Simulation summary

formula & system & functional & remark & result \\
\hline
β-Si₃N₄(0001) with surface group densities of 6.0 nm⁻² (OH) and 6.0 nm⁻² (NH) & reaction O-H* + Ru(tmm)(CO)3 → O-Ru(CO)3(tmm·H)* (Ru(tmm)(CO)3 = tricarbonyl(trimethylenemethane)ruthenium) at a full inhibitor layer of bis(dimethylamino)dimethylsilane (bound by SiMe2(NMe2)2 + H* → SiC4H12N* + C2H7N; 2.0 per nm²), less one molecule per cell,, in-plane cell area 1.50 nm², pressure of the gas 10 Pa & transition-state theory on HSE06-D3(BJ)//r2SCAN+rVV10 & not checked against measurements; the slab has a lower form; with estimated vibrations & Arrhenius activation energy of the reaction from the adsorbed state (250 °C) 1.42 eV; log10 of the rate constant of the reaction from the adsorbed state in s⁻¹ (250 °C) -1.3; log10 of the reverse rate constant in s⁻¹ (250 °C) 2.8; log10 of the forward rate per site in s⁻¹, ignoring the reverse reaction (250 °C) -8.1 \\
[TiO(OH)₄]²⁻ in aqueous solution & square pyramidal, singlet & ωB97M-V/SMD//B3LYP-D4 with 12 explicit outer waters & - & mean total intrinsic atomic orbital charge on the outer waters -0.72 e \\
gaseous GaMeCl & name: chloro(methyl)gallium & r2SCAN-D4//ωB97X-D3(BJ) & not checked against measurements & vertical ionization energy 8.18 eV; adiabatic ionization energy 7.09 eV; vertical electron affinity 1.26 eV; adiabatic electron affinity 1.75 eV; anion vertical detachment energy 2.11 eV \\
cadmium–iodine neutral-atom pair in isolation & lowest state found, head-on (180° c.m. scattering), c.m. energies & scalar-relativistic PBE0 & not checked against measurements & distance of closest approach (at 1 eV) 2.127 Å; distance of closest approach (at 3 eV) 2.003 Å; distance of closest approach (at 10 eV) 1.784 Å; distance of closest approach (at 30 eV) 1.531 Å; distance of closest approach (at 100 eV) 1.242 Å; distance of closest approach (at 300 eV) 0.995 Å \\